{"formula": "iridium palladium antimonide (IrPdSb)", "sg": "P2_1/m, monoclinic", "xc": "r2SCAN", "Pd–Sb nearest-neighbor distance [angstrom]": 2.60, "Ir–Sb nearest-neighbor distance [angstrom]": 2.63}
{"formula": "rubidium zinc cobalt fluoride (Rb3Zn2CoF9)", "sg": "P-3m1, trigonal", "xc": "r2SCAN+U", "Zn–F nearest-neighbor distance [angstrom]": 2.05, "Co–F nearest-neighbor distance [angstrom]": 2.06, "Rb–F nearest-neighbor distance [angstrom]": 2.90}
{"formula": "Zr2PTe2", "sg": "R-3m, rhombohedral", "xc": "r2SCAN+rVV10", "Zr–P nearest-neighbor distance [angstrom]": 2.64, "Zr–Te nearest-neighbor distance [angstrom]": 2.90}
{"formula": "cobalt ruthenium oxide (CoRuO4)", "sg": "I4_1md, tetragonal", "xc": "r2SCAN+U", "Co–O nearest-neighbor distance [angstrom]": 1.89, "Ru–O nearest-neighbor distance [angstrom]": 1.90}
{"formula": "strontium calcium palladium oxide (SrCaPdO3)", "sg": "C2/m, monoclinic", "xc": "r2SCAN", "Pd–O nearest-neighbor distance [angstrom]": 1.98, "Ca–O nearest-neighbor distance [angstrom]": 2.33, "Sr–O nearest-neighbor distance [angstrom]": 2.40}
{"formula": "Ba-Ca-Ag compound Ba3Ca2Ag2", "sg": "C2/m, monoclinic", "xc": "r2SCAN", "Ca–Ag nearest-neighbor distance [angstrom]": 3.10, "Ba–Ag nearest-neighbor distance [angstrom]": 3.46}
{"formula": "bismuth oxide (Bi2O3)", "sg": "R-3c, rhombohedral", "xc": "r2SCAN", "Bi–O nearest-neighbor distance [angstrom]": 2.24}
{"formula": "potassium zinc bromide (K2ZnBr4)", "sg": "P2_1, monoclinic", "xc": "r2SCAN+rVV10", "Zn–Br nearest-neighbor distance [angstrom]": 2.40, "K–Br nearest-neighbor distance [angstrom]": 3.25}
{"formula": "scandium iron germanide (ScFe2Ge2)", "sg": "I4/mmm, tetragonal", "xc": "r2SCAN", "minimum Ge–Ge interatomic distance [angstrom]": 2.40, "Fe–Ge nearest-neighbor distance [angstrom]": 2.43, "Sc–Ge nearest-neighbor distance [angstrom]": 2.92}
{"formula": "hafnium zirconium carbide (HfZrC)", "sg": "P3m1, trigonal", "xc": "r2SCAN", "Hf–C nearest-neighbor distance [angstrom]": 2.27, "Zr–C nearest-neighbor distance [angstrom]": 2.30}
{"formula": "potassium cadmium manganese chloride (KCdMnCl6)", "sg": "C2/c, monoclinic", "xc": "r2SCAN+U+rVV10", "Mn–Cl nearest-neighbor distance [angstrom]": 2.32, "Cd–Cl nearest-neighbor distance [angstrom]": 2.52, "K–Cl nearest-neighbor distance [angstrom]": 3.05}
{"formula": "CaPd3Sb", "sg": "Imma", "xc": "r2SCAN", "Pd–Sb nearest-neighbor distance [angstrom]": 2.60, "Ca–Pd nearest-neighbor distance [angstrom]": 2.88}